First-principles data

With r2SCAN with HSE06's shift, we obtain for non-crystalline Se₀.₅₇As₀.₂₁In₀.₁₇Ag₀.₀₅ (remark: a learned potential made the glass) a refractive index at 1550 nm of 2.990.
With r2SCAN+rVV10, we obtain for non-crystalline Se₀.₅₅Ge₀.₂₈Sb₀.₁₇ (remark: a learned potential made the glass) a mass density (ρ) of 4.881 g/cm³, a Young modulus of 22.9 GPa, an average CN of 2.75, a bond length (mean) of 2.530 Å and a formation energy E_f of -0.151 eV per atom.
Calculations on a-Fe₀.₆₆Si₀.₁₉B₀.₁₅ with r2SCAN (remark: a learned potential made the glass) yield a mass density (ρ) of 6.754 g/cm³, an average CN of 12.0, a bond length (mean) of 2.479 Å and a formation energy E_f of -0.0681 eV per atom.
With r2SCAN, we obtain for amorphous Zr60Lu20Y11La9 oxide (remark: a learned potential made the glass) a dielectric constant κ (static) of 22.5.
Calculations on non-crystalline Si₀.₈Zr₀.₂Ox with r2SCAN+rVV10 (remark: a learned potential made the glass) yield a mass density (ρ) of 2.703 g/cm³, a Young modulus of 59.4 GPa, an avg. CN of cations of 4.17, a bond length (mean) of 1.709 Å and a formation energy E_f of -3.08 eV per atom.
With r2SCAN with HSE06's shift, we obtain for non-crystalline Sb₀.₃₈Te₀.₂₇In₀.₂Se₀.₁₅ (remark: a learned potential made the glass) a refractive index at 1550 nm of 4.977.
Calculations on amorphous W52Si26Zr22 with r2SCAN (remark: a learned potential made the glass) yield a mass density (ρ) of 12.09 g/cm³, an average CN of 12.2, a bond length (mean) of 2.887 Å and a formation energy E_f of -0.0549 eV per atom.
Calculations on amorphous Ge15As11Se55S19 with r2SCAN (remark: a learned potential made the glass) yield a dielectric constant κ (static) of 7.52.